Task: estimate the HSE06 result for the Si vacancy (V_Si) near the SiO₂/4H-SiC(11̄00) interface (5.6 Å past interface 2 into 4H-SiC, position bonded to 4 carbon atoms) (remark: one site in one model; this method missed its lab check).
Answer: optical transition level for charge -2 → -3 above EV of 4H-SiC 3.21 eV, relaxation energy after the vertical transition from charge -2 to -3 0.37 eV, optical transition level for charge -3 → -2 above EV of 4H-SiC 2.50 eV, relaxation energy after the vertical transition from charge -3 to -2 0.34 eV and 1D configuration coordinate offset ΔQ, charge states -2/-3 0.9 amu^½ Å

Q: What does HSE06 give for a C vacancy near the interface of Al2O3 on 4H-SiC(0001) (5.9 Å into the 4H-SiC from interface 2, the C face, (000-1), of 4H-SiC against Al2O3, at a site bonded to 4 Si) (remark: one site in one model; this method missed its lab check)?
A: The optical transition level for charge +1 → 0 above EV of 4H-SiC is 2.34 eV, the relaxation energy after the vertical transition from charge +1 to 0 is 0.67 eV, the optical transition level for charge 0 → +1 above EV of 4H-SiC is 0.95 eV, the relaxation energy after the vertical transition from charge 0 to +1 is 0.72 eV and the 1D configuration coordinate offset ΔQ, charge states +1/0 is 2.1 amu^½ Å.